{"formula": "self-trapped holes (a peroxide at charge +2) in amorphous InGaZnO4 (cooled at 3 K/ps)", "case": "on atoms within a few Å of an O site at the top of the valence band, originally bonded to Zn at 1.89 Å, Zn at 1.94 Å, Zn at 1.99 Å, Zn at 2.10 Å", "xc": "HSE06 (relaxed in HSE06)", "remark": "a learned potential made the glass; not checked against measurements, and a related check on crystals missed; one site in one model", "(0/2+) defect level below the bottom of the conduction band [eV]": 1.48, "(0/2+) defect level above the top of the valence band [eV]": 1.09}